First-principles data

| compound | system | functional | remark | result |
|---|---|---|---|---|
| clean Si(001) 2×1 | reaction H2S(g) → SH* + H* (dissociative adsorption) at neighbouring atoms of two dimers in one row (bare Si and bare Si), 2.36 nm² cell | r2SCAN+rVV10 | not checked against measurements | ΔE_ads before reaction (negative if bound) -0.67 eV; reaction energy from separated reactants to product -2.50 eV |
| amorphous SiO2 with 4.1×10¹⁴ OH/cm² | reaction O-H* + SiH2(NHtBu)2 → O-SiH2(NHtBu)* + tBuNH2 (first ligand exchange), 1.45 nm² cell | r2SCAN+rVV10 | not checked against measurements; one patch of a glass that a learned potential made | ΔE_ads before reaction (negative if bound) -1.23 eV; ΔE_rxn from the separated reactants to the separated products -0.90 eV; energy of reaction from isolated reactants to isolated products, at the best site identified -1.37 eV; energy of reaction from isolated reactants to adsorbed products, before any product desorbs -1.44 eV; ΔE_des of the gaseous product 0.54 eV |